DFT results

When Nb on Zr's site next to a vacancy of O in monoclinic ZrO2 (P21/c) (charge -1, spin 1, on the O site with 4 Zr at a mean 2.21 Å, about C1 symmetry, nucleus: Zr with 7 O at 2.05 to 2.29 Å, 3.43 Å from the atom with the most spin) is calculated with PBEsol on HSE06 geometries (remark: hardly checked against measurements for such a metal; the isotropic part is numerically unsure by about 3 MHz; the isotropic part lacks core polarization), the isotropic ⁹¹Zr HFCC is -4.67 MHz.
We ran HSE06 on Ca on Al's site next to Zr on Al's site in α-Al2O3 (R-3c) (charge +2, spin 1, about C1 symmetry, nucleus: Zr with 6 O at 2.00 to 2.10 Å, part of the defect, 5.35 Å from the atom with the most spin) (remark: the isotropic part is numerically unsure by about 3 MHz; the isotropic part lacks core polarization) and found that its isotropic ⁹¹Zr HFCC is 0.16 MHz.